Calculated properties

According to r²SCAN+rVV10, rhombohedral Sr2Bi2Sn3I10 (R-3m) has a magnetic moment of 0.00 μB per atom.
According to r²SCAN+rVV10, trigonal HfP2S2 (P-3m1) has a magnetic moment of 0.00 μB per atom.
At the DFT (r2SCAN) level, hexagonal ZrTiNi6 (P6_3/mmc) shows a magnetic moment of 0.00 μB per atom.
According to r²SCAN+rVV10, cubic Li3CuS2 (Pn-3m) has a magnetic moment of 0.00 μB per atom.
At the DFT (r2SCAN) level, Ba2YInO5 (Ima2) shows a magnetic moment of 0.00 μB per atom.
At the DFT-PBE level, orthorhombic Li5ReN4 (Pmmn) shows a magnetic moment of 0.00 μB per atom.
At the r²SCAN+rVV10 level, As2PoTe2 (C2/m) shows a magnetic moment of 0.00 μB per atom.
At the DFT (r2SCAN) level, CuCoTiO4 (Imma) shows a magnetic moment of 0.00 μB per atom.
According to rev-vdW-DF2, monoclinic CaSbS2Br (C2/m) has a magnetic moment of 0.00 μB per atom.
According to r²SCAN+rVV10, NaTi2VO6 (P21/m) has a magnetic moment of 0.00 μB per atom.
According to r²SCAN+rVV10, delafossite silver chromite (R-3m) has a magnetic moment of 0.00 μB per atom.
At the DFT-PBE level, cubic iron(II) molybdate (F-43m) shows a magnetic moment of 0.67 μB per atom.
According to DFT (r2SCAN), Rh2IrPt (R3m) has a magnetic moment of 0.00 μB per atom.
According to r²SCAN+rVV10, trigonal zirconium nitride fluoride (P-3m1) has a magnetic moment of 0.00 μB per atom.
According to r²SCAN+U+rVV10, cubic rubidium hexafluoromanganate(IV) (Fm-3m) (remark: the magnetic order is undecided) has a magnetic moment of 0.33 μB per atom.
At the DFT (r2SCAN) level, rhombohedral Al3CrO6 (R3) shows a magnetic moment of 0.00 μB per atom.
At the r²SCAN+U+rVV10 level, monoclinic KNaMn2O4 (C2/m) shows a magnetic moment of 0.00 μB per atom.
According to DFT (r2SCAN), InAlS3 (R3c) has a magnetic moment of 0.00 μB per atom.
According to r²SCAN+U+rVV10, K2NiCoCl6 (P21/m) (remark: the magnetic order is undecided) has a magnetic moment of 0.10 μB per atom.
At the hybrid DFT (HSE06) level, LiInSe2 (R-3m) shows a magnetic moment of 0.00 μB per atom.
At the DFT-PBE level, orthorhombic HoAsS (Pnma) (remark: 4f moments left out) shows a magnetic moment of 0.00 μB per atom.
According to DFT-PBE, hexagonal Er3Ir11B4 (P6/mmm) (remark: 4f moments left out) has a magnetic moment of 0.00 μB per atom.
According to DFT (r2SCAN), orthorhombic TbAsS (Pnma) (remark: 4f moments left out) has a magnetic moment of 0.00 μB per atom.
At the hybrid DFT (HSE06) level, orthorhombic tin dioxide (Cmmm) shows a magnetic moment of 0.00 μB per atom.